First-principles data

formula	space group	system	functional	ionisation energy [eV]	experimental value
orthorhombic Sc3BO6	Pnma	(021)-oriented surface	r²SCAN+rVV10	7.10	-
tetragonal BiCuOSe	P4/nmm	(102)-oriented surface	DFT-r2SCAN	4.03	-
trigonal LiAgSiF6	P-31c	(10-10)-oriented surface	r²SCAN+rVV10	6.20	-
beta-NbON	-	(11-1)-oriented surface	DFT-r2SCAN	6.53	-
orthorhombic AgSbS	Pnma	(100)-oriented surface	r²SCAN+rVV10	4.83	-
chalcopyrite NaPN2	-	(110)-oriented surface	DFT-r2SCAN	5.40	-
tetragonal LiHg2GaS4	I-42m	(001)-oriented surface	r²SCAN+rVV10	6.11	-
monoclinic Ga3SiCN3	Pm	(010)-oriented surface	DFT-r2SCAN	4.82	-
orthorhombic Sn4OF6	P212121	(010)-oriented surface	DFT-r2SCAN	5.77	-
monoclinic ZrSeS2	P21/m	(001)-oriented surface	r²SCAN+rVV10	5.61	-
trigonal ZnInON	P3m1	(11-20)-oriented surface	r²SCAN+rVV10	5.53	-
CdInAsS	Pmn21	(010) surface	DFT-r2SCAN	5.17	-
hexagonal ZnS	P63mc	(11-20)-oriented surface	DFT-r2SCAN	6.33	ZnS (phase not stated): ionisation energy = 7.5 eV
CaTa2O6	Pm-3	(111) surface	DFT-r2SCAN	7.19	-
orthorhombic BaZnOTe	Cmcm	(010)-oriented surface	r²SCAN+rVV10	5.35	-
cubic CuAl5O8	F-43m	(100)-oriented surface	r²SCAN+rVV10	3.09	-